Computed values

KHgI3 (Pna21) by r²SCAN+rVV10 -> calculated direct band gap with SOC 2.04 eV
BaRuIrB2 (I-4m2) by r2SCAN meta-GGA -> unscreened plasma frequency 3.49 eV, Fermi velocity v_F (rms) 3.81 ×10⁵ m/s, ρ_0λ product 17.9 ×10⁻¹⁶ Ω m², smallest intraband plasma frequency 1.37 eV, maximum plasma frequency 4.17 eV, resistivity × MFP along the best axis 12.7 ×10⁻¹⁶ Ω m²